Calculated properties

Q: What does r²SCAN give for AcH2 (space group Fm-3m) (-2.25% uniaxial strain along [111], other dimensions held)?
A: The average nearest-neighbor distance is 2.529 Å, the shortest bond length from Ac to its first coordination sphere is 2.529 Å and the longest Ac bond length in the first coordination shell is 2.549 Å.